r2SCAN with the RPA's correction gives beta-MgPd3 (Pm-3m, no. 221) a RPA-corrected average energy of a set of vacancies of 1.51 eV.
HSE06 with spin-orbit coupling where it matters, over all directions gives Ba3Lu2O6 (I4/mmm, no. 139) a CBM effective mass of 1.13 mₑ.
r2SCAN+U predicts that MoO6V3 (Ia-3, no. 206) has an enthalpy of formation of -2.37 eV per atom.
r2SCAN meta-GGA gives V2MoRe (Fm-3m) a computed energy band gap of 0.00 eV.
r2SCAN meta-GGA predicts that AsSe4Th5 (Immm, no. 71) has an enthalpy of formation of -1.71 eV per atom.
r2SCAN meta-GGA predicts that As2Ge3Te6(0001) (R-3m, no. 166) has an IP of 4.60 eV.
r2SCAN meta-GGA predicts that Nd3SbSe2 (Immm) has a compression modulus of 70 GPa.
r2SCAN meta-GGA gives Fe2Co2Ge (R-3m) a ρ_calc of 8.63 g/cm3, a ΔE vs. competing phases of 55 meV per atom, a cohesive energy E_c of 4.65 eV per atom and a density of states at the Fermi level of 0.44 per eV per atom.
r2SCAN meta-GGA gives Mo8W (I4/mmm, no. 139) a ρ_calc of 11.20 g/cm3, a ΔE vs. competing phases of 5 meV per atom, a cohesive energy E_c of 5.89 eV per atom and a density of states at the Fermi level of 0.56 per eV per atom.
r2SCAN+rVV10 gives S27Sb17 (P1, no. 1) a volume per atom of 24.7 Å^3/atom.
r2SCAN meta-GGA predicts that Cu2ZnSiS4 (Pc) has a compression modulus of 86 GPa.
r2SCAN meta-GGA gives MnPt2Ti (P4/mmm, no. 123) an elongation of the equilibrium crystal shape of 1.03, a Wulff shape flatness of 1, a ⟨γ⟩_Wulff of 1.87 J m⁻², an E_f of a 5 nm nanoparticle of -0.640 eV per atom and a particle sphericity from the Wulff construction of 0.92.